Calculated properties

With transition-state theory on rev-vdW-DF2//r2SCAN+rVV10, we obtain for the reaction [C4H9O3P]H* + Ru(EtCp)(dmpd) → [C4H9O3P]Ru(EtCp)* + Hdmpd (Ru(EtCp)(dmpd) = (2,4-dimethylpentadienyl)(ethylcyclopentadienyl)ruthenium) at a full inhibitor layer of butylphosphonic acid (bound by BuPO3H2 + OH* → PC4H10O3* + H2O; 3.4 per nm²) on amorphous SiO2 with 4.1 OH per nm² (1.45 nm² cell, gas at 10 Pa) (remark: not checked against measurements; one patch of a glass that a learned potential made; the separated products may be too high; the slab has a lower form; with estimated vibrations) a Arrhenius activation energy of desorption of the gaseous product (250 °C) of 1.49 eV and a log10 of the rate constant of desorption of the gaseous product in s⁻¹ (250 °C) of -0.2.
With transition-state theory on ωB97M-V//r2SCAN+rVV10, we obtain for the reaction O-H* + Hf(NEtMe)4 → O-Hf(NEtMe)3* + HNEtMe (Hf(NEtMe)4 = tetrakis(ethylmethylamido)hafnium) at a full inhibitor layer of bis(dimethylamino)dimethylsilane (bound by SiMe2(NMe2)2 + H* → SiC4H12N* + C2H7N; 1.7 per nm²) on OH-terminated amorphous HfO2 (6.7 OH nm⁻²) (surface cell area 1.19 nm², p = 10 Pa) (remark: not checked against measurements; a surface atom is drawn up, over an unknown barrier; one patch of a glass that a learned potential made; with estimated vibrations) a Arrhenius activation energy of desorption of the gaseous product (250 °C) of 0.59 eV and a log10 of the rate constant of desorption of the gaseous product in s⁻¹ (250 °C) of 9.2.
Calculations on the reaction Mo(cht)(CO)2* + H2 → Mo(cht)(CO)2(H2) (which leaves the surface) on amorphous Si3N4 with 4.3 NH2 and 4.3 NH per nm², carrying the product of Mo(cht)(CO)3 → Mo(cht)(CO)2* + CO (1.16 nm² cell, gas at 10 Pa) with transition-state theory on optB88-vdW//r2SCAN+rVV10 (remark: not checked against measurements; its edge-sharing tetrahedra may be unusually reactive; one patch of a glass that a learned potential made; the slab has a lower form) yield a Arrhenius activation energy of desorption of the gaseous product (250 °C) of 0.64 eV and a log10 of the rate constant of desorption of the gaseous product in s⁻¹ (250 °C) of 11.4.
Calculations on the reaction [C4H12NSi]* + Mo(MeCp)(CO)2(NO) → [C4H12NSi]Mo(MeCp)(CO)(NO)* + CO (Mo(MeCp)(CO)2(NO) = dicarbonyl(methylcyclopentadienyl)(nitrosyl)molybdenum) at a full inhibitor layer of bis(dimethylamino)dimethylsilane (bound by SiMe2(NMe2)2 + H* → SiC4H12N* + C2H7N; 1.8 per nm²) on OH-terminated amorphous Al2O3 (7.2 OH nm⁻²) (surface cell area 1.11 nm², p = 10 Pa) with transition-state theory on HSE06-D3(BJ)//r2SCAN+rVV10 (remark: not checked against measurements; one patch of a glass that a learned potential made; the slab has a lower form; with estimated vibrations) yield a Arrhenius activation energy of desorption of the gaseous product (250 °C) of 0.09 eV and a log10 of the rate constant of desorption of the gaseous product in s⁻¹ (250 °C) of 13.0.